Compound & Case & Theory & Remark & C$_Q$(⁷⁵As) [MHz] & EFG asymmetry parameter η & net spin within the atom's Voronoi cell [electrons] & s-projected spin magnetization within the atom's PAW sphere [electrons] & PAW-sphere p spin population of the atom [electrons] & d contribution to the site's PAW-sphere spin magnetisation [electrons] \\
\hline
zincblende gallium arsenide & Si$_\text{Ga}$–V$_\text{As}$, charge +1, spin 1/2, about Cs symmetry, nucleus: As with 1 Si at 2.39 Å and 3 Ga at 2.48 to 2.49 Å, 2.39 Å from the atom with the most spin, mean of 2 alike & hybrid DFT (HSE06) & this charge is never the stable one & 61.0 & 0.31 & 0.053 & 0.002 & 0.024 & 0.002 \\